Simulation summary

Calculations on an interstitial chromium atom (Cr_i) in ferroelectric lithium niobate (R3c) with r2SCAN with HSE06 band edges (remark: a lower state may be missing; an unsure finite-size correction; the guest may have taken a host atom's site) yield a zero-phonon energy for electron capture at a centre of charge +4 of 3.20 eV, a Franck–Condon shift for electron capture at charge +4 of 0.99 eV, an average vibrational quantum for electron capture by a centre of charge +4 of 72 meV, a lower bound on the HR factor for electron capture at charge +4 of 13.7, a classical electron capture barrier for charge state +4 of 1.23 eV and an emission bandwidth at 300 K for electron capture by a center of charge +4 of 0.67 eV.
Calculations on the reaction SiCl4 → SiCl3* + Cl* on clean Ge(100)-p(2×2) with buckled dimers (1.28 nm² cell) with r2SCAN+rVV10 (remark: this method missed its lab check on barriers; a lower path may exist) yield a surface reaction barrier starting from the adsorbed state of 0.44 eV and an ETS − E(separated reactants) of 0.01 eV.
With HSE06 (partly with r2SCAN force constants) + T-matrix and Boltzmann transport, we obtain for an aluminum substitutional on zirconium (Al_Zr) in monoclinic zirconia (P21/c) (charge -1, no free-carrier scattering, 1e20 defects/cm³) (remark: the same calculation in r2SCAN missed its lab check on dopants that give free carriers; the defect's scattering is probably a little low; the host's anharmonic force constants fit less well than usual) a mean phonon-defect scattering rate τ⁻¹ at a frequency of 1.5 THz of 2.1 ns⁻¹, a mean phonon-defect scattering rate τ⁻¹ at a frequency of 2 THz of 7.1 ns⁻¹, a mean phonon-defect scattering rate τ⁻¹ at a frequency of 3 THz of 51 ns⁻¹, a mean phonon-defect scattering rate τ⁻¹ at a frequency of 4 THz of 100 ns⁻¹, a mean phonon-defect scattering rate τ⁻¹ at a frequency of 6 THz of 95 ns⁻¹ and a mean phonon-defect scattering rate τ⁻¹ at a frequency of 8 THz of 130 ns⁻¹.
With ωB97M-V//ωB97X-D3(BJ), we obtain for the gas-phase reaction Si(CH3)3(OCH3) + SiF(OH)(OSiH3)2 → Si(CH3)3(OSiF(OSiH3)2) + CH3OH (second reactant: a molecular model of a silanol beside a fluoride; surface modeled: silica) (remark: not checked against measurements) a ΔHr(T = 298 K) of -24.7 kJ/mol, a reaction free energy ΔG at 100 °C and 1 bar of -11.7 kJ/mol, a reaction free energy ΔG at 200 °C and 1 bar of -7.9 kJ/mol, a reaction free energy ΔG at 300 °C and 1 bar of -4.1 kJ/mol and a reaction free energy ΔG at 400 °C and 1 bar of -0.1 kJ/mol.
With rev-vdW-DF2, we obtain for the reaction Ta(Cp)* → Ta(cyclo[CCHCHCHCH])* + H* on Al-terminated Al3Ta(110) a length of the breaking C-H bond in the transition state of 1.58 Å, an absolute value of the transition-state imaginary frequency, frozen slab of 1323 cm-1, a Q_ads^TS (Bader, net) of -1.17 e and a ZPVE correction to the forward barrier height of -0.21 eV.
With transition-state theory on rev-vdW-DF2//r2SCAN+rVV10, we obtain for the reaction O-[C3H9Si]* + SiH2(NEt2)2 → O-SiH2(NEt2)* + [C3H9Si]NEt2 (SiH2(NEt2)2 = bis(diethylamino)silane) at a full inhibitor layer of (dimethylamino)trimethylsilane (bound by SiMe3(NMe2) + H* → SiC3H9* + C2H7N; 2.8 per nm²), less one molecule per cell, on a-SiO2 (4.1 OH/nm²) (1.45 nm² cell, gas at 10 Pa) (remark: not checked against measurements; from a constrained structure, not a true saddle; one patch of a glass that a learned potential made; the slab has a lower form; with estimated vibrations) a log k (base 10, k in s⁻¹) for the surface reaction from the adsorbed state at 250 °C of -9.5.
With r2SCAN on HSE06 geometries, we obtain for an interstitial scandium atom (Sc_i) in diamond cubic silicon (Fd-3m) (charge +1, spin 1, about C3v symmetry, nucleus: Sc with 10 Si at 2.50 to 2.82 Å, part of the defect and with the most spin) (remark: transition-metal guests' couplings missed their lab check; the ground state is unsure; the orbital term is left out, and may be large) an isotropic ⁴⁵Sc hyperfine coupling constant A_iso of 11.5 MHz and an anisotropic hyperfine constant b of ⁴⁵Sc (A∥ = a + 2b) of -3.31 MHz.
Calculations on the gas-phase reaction Sn(OtBu)2 → Sn(OtBu) + OtBu with PBE0-D3(BJ) (remark: not checked against measurements) yield a ΔH_diss(298 K) of the bond of 330.1 kJ/mol and a molar reaction entropy Δ_rS_m at 298 K and 1 bar of 187 J/(mol K).
With ωB97M-V/SMD//B3LYP-D4, we obtain for Si–O bond scission in Si(OH)3-OSiF3, a molecular model of SiO2, via acidic hydrolysis with H3O⁺ in water (3 further explicit waters, etchant at 1 mol/L, associative path) (remark: this method missed its lab check; probably too high, as the hydronium must stay beside the bond) a gas-phase electronic contribution to ΔG‡ at 25 °C of 21.6 kJ/mol, a continuum solvation contribution to ΔG‡ at 25 °C of 2.8 kJ/mol, a zero-point component ΔE_ZPE of the Gibbs activation energy at 25 °C of 1.3 kJ/mol, a thermal enthalpy part of the Gibbs energy barrier at 25 °C of -1.8 kJ/mol and an entropy term (-TΔS) of the free energy barrier at 25 °C of 56.1 kJ/mol.
Calculations on monoclinic ZrO2 (P21/c) with compensating vacancies on 1.56% of the O sites and 6.25 cat.% Al successively filling adjacent cation planes perpendicular to the b axis of the polar phase (stress-free, Zr30Al2O63 cell) with r²SCAN (remark: not checked against measurements) yield a pseudocubic short-axis length of 5.141 Å, a length of the middle pseudocubic axis of 5.185 Å and a largest pseudocubic lattice parameter of 5.346 Å.
With r2SCAN+rVV10, we obtain for rock salt AlN with Mg on 4.17% of the cation sites and Zr on 4.17% of the cation sites (stress-free, one quasi-random Al44Mg2Zr2N48 cell) a crystal volume per cation-sublattice site of 16.99 Å^3.
With rev-vdW-DF2, we obtain for Sb_Si in PtSi(011) (Si termination, depth 5.1 Å) (axes b < a < c) (remark: this method missed its lab check on pure metals) a substitutional impurity formation energy (μ_Sb set by gaseous SbH3 minus 3/2 H2, μ_Si by bulk solid Si) of 0.08 eV.
Calculations on a Rh adatom on bare TiC(100) with rev-vdW-DF2 (remark: the same calculation in r2SCAN+rVV10 missed its lab check on barriers) yield an Ea for hopping along the fast-diffusion direction of 0.213 eV.
Calculations on CoB (Pnma) with r2SCAN+rVV10//rev-vdW-DF2 (remark: not checked against measurements) yield an E_form of -0.31 eV per atom.
With r²SCAN, we obtain for an interstitial lithium atom (Li_i) in zincblende aluminum arsenide (F-43m) (in the lowest form on its migration path) (remark: not checked against measurements) a one third of the trace of the isotropic elastic dipole tensor, Tr(P)/3, in the +1 charge state with the Fermi energy at the valence-band edge (positive if the defect expands the lattice) of 3.3 eV.
With r2SCAN on r2SCAN+rVV10 geometries, we obtain for a C atom (bonded to 2 H, O and C; one of 4 alike) of intact adsorbed Si(OEt)4 on uncovered (111) face of rhodium (coverage 1.01 per nm²) a Bader effective charge of carbon in the ground state of 0.44 e and a spread of the C 1s initial-state shifts across like atoms (highest minus lowest) of 0.44 eV.